When In2GaN2As [P3m1, trigonal] is calculated with hybrid DFT (HSE06), the Debye characteristic temperature from elastic data is 341.7 K.

When Mg2Ge3S3Se2 [R-3m] is calculated with SOGGA, the formation energy is -0.65 eV per atom.

We ran DFT (PBEsol) on SrCaZr2N4 [P4mm] and found that its atomic volume is 16.2 Å³ per atom.

We ran DFT (PBEsol) on In2GaAlP3Bi [Cm, monoclinic] and found that its atomic volume is 25.3 Å³ per atom.

When FeSi [Pm-3m, cubic] (-1% (110) biaxial strain) is calculated with DFT (r2SCAN) (remark: doubtful: the average over energy may be far from the value at the Fermi level itself, and can even change the other way), the density of states within about 0.2 eV of the Fermi energy is 0.263 states/eV per atom.

We ran MS1 on HfTi2Si6 [C222, orthorhombic] and found that its formation energy is -0.36 eV per atom.

When ordered ScGa0.5Al1.5 [R-3m, rhombohedral] is calculated with DFT (PBEsol), the formation energy is -0.53 eV per atom.

When PdZn5 [P2/m, monoclinic] is calculated with r2SCAN+SOC, the density of states within about 0.4 eV of the Fermi energy is 0.233 states/eV per atom.